Sc3AlN4 [P4/mmm] (+2.4% uniaxial strain along [110]) was studied in DFT-PBEsol, where its lowest zone-centre optic mode frequency (negative when imaginary) equals -216.2 cm⁻¹.
ScInAl2S6 [R3] was studied in DFT-PBEsol, where its lowest zone-centre optic mode frequency (negative when imaginary) equals 94.85 cm⁻¹, its average high-frequency dielectric constant equals 8.383, its long-wavelength index of refraction (isotropic average) equals 2.895 and its linear birefringence (e-ray index minus o-ray index) equals -0.009.
LiIn3 [Pm-3m] was studied in PET-MAD-S 1.6 (machine-learned potential), where its lowest zone-centre optic mode frequency (negative when imaginary) equals 59.67 cm⁻¹.
Within DFT (LDA), wurtzite gallium arsenide (+1.2% equibiaxial strain in (0001)) is found to have a lowest zone-centre optic mode frequency (negative when imaginary) of 56.65 cm⁻¹.
Within PET-MAD-S 1.6 (machine-learned potential), SnSi₇C₈ [R3m, no. 160] is found to have a lowest zone-centre optic mode frequency (negative when imaginary) of 77.87 cm⁻¹.
Within DFT-PBEsol, CaN2 [I4/mmm] is found to have a lowest zone-centre optic mode frequency (negative when imaginary) of 275.5 cm⁻¹.
Within DFT-PBEsol, MgZnSe₂ [R3m, no. 160] (at a pressure of 1.5 GPa) is found to have a lowest zone-centre optic mode frequency (negative when imaginary) of 48.92 cm⁻¹.
Within MACE-MPA-0+D3(BJ) (machine-learned potential), In₂Ga₂AlSb₅ [R3m, no. 160] ((0001) biaxial strain, ε∥ = +1.5%, ε⊥ = 0) is found to have a lowest zone-centre optic mode frequency (negative when imaginary) of 28.27 cm⁻¹.
MgZnTi₂O₆ [Cm, no. 8] was studied in rigid-ion Morse (force field) (remark: doubtful: it relaxed to a cell whose proportions differ from the given one's by over 8%), where its lowest zone-centre optic mode frequency (negative when imaginary) equals 113.9 cm⁻¹.
Within AM05, SnSi₇ [P-43m, no. 215] (-0.5% equibiaxial strain in (001)) is found to have a lowest zone-centre optic mode frequency (negative when imaginary) of 90.33 cm⁻¹.
Within DFT-PBEsol, AlInN2 [Cm] (-0.75% biaxial strain in the (001) plane) is found to have a lowest zone-centre optic mode frequency (negative when imaginary) of 91.20 cm⁻¹.
Within GFN1-xTB (tight binding), Al₄PAs₃ [R3m, no. 160] is found to have a lowest zone-centre optic mode frequency (negative when imaginary) of 40.11 cm⁻¹.
Within PET-OMAD-S (machine-learned potential), Si5C3Ge2 [R3m] is found to have a lowest zone-centre optic mode frequency (negative when imaginary) of -37.30 cm⁻¹.
indium monoselenide [R3m, no. 160] (+1.5% equibiaxial strain in (0001)) was studied in PBE+D3(BJ), where its lowest zone-centre optic mode frequency (negative when imaginary) equals 38.97 cm⁻¹.
Within PET-OMat-S (machine-learned potential), CuPt-ordered InGaSb₂ [R3m, no. 160] (-2.25% equibiaxial strain in (0001)) is found to have a lowest zone-centre optic mode frequency (negative when imaginary) of 32.73 cm⁻¹.
Within PBE+D3(BJ), hexagonal gallium nitride is found to have a lowest zone-centre optic mode frequency (negative when imaginary) of 136.7 cm⁻¹, an average high-frequency dielectric constant of 5.853 and a long-wavelength index of refraction (isotropic average) of 2.419. Experimentally, GaN (P63mc) has an electronic permittivity of 5.35 (hexagonal, 298 K) and a refractive index of 2.5 (298 K).
Within CHGNet 0.3.0 (machine-learned potential), Hf₃VO₈ [P-4m2, no. 115] is found to have a lowest zone-centre optic mode frequency (negative when imaginary) of -183.5 cm⁻¹.
Within CHGNet 0.3.0 (machine-learned potential), NiAs-type IrSn is found to have a lowest zone-centre optic mode frequency (negative when imaginary) of 31.48 cm⁻¹.
Within PET-OMat-S (machine-learned potential), W2MoSi6 [C2/m] is found to have a lowest zone-centre optic mode frequency (negative when imaginary) of 121.6 cm⁻¹.
Within EAM (force field), NiAl₂ [P-3m1, no. 164] (uniaxial strain ∥ [0001]: -2.4%, transverse dimensions constant) is found to have a lowest zone-centre optic mode frequency (negative when imaginary) of 169.5 cm⁻¹.
Within SevenNet-l3i5 (machine-learned potential), CoNiCuAl [I-4m2, no. 119] is found to have a lowest zone-centre optic mode frequency (negative when imaginary) of 180.8 cm⁻¹.
SnGeSi₆ [R3m, no. 160] was studied in DFT-PBEsol, where its lowest zone-centre optic mode frequency (negative when imaginary) equals 80.55 cm⁻¹.
Within MACE-MPA-0 (machine-learned potential), rutile germanium dioxide (+0.8% equibiaxial strain in (001)) is found to have a lowest zone-centre optic mode frequency (negative when imaginary) of 159.7 cm⁻¹.
Within MACE-MPA-0 (machine-learned potential), Hf₂NS [Pmm2, no. 25] is found to have a lowest zone-centre optic mode frequency (negative when imaginary) of 93.12 cm⁻¹.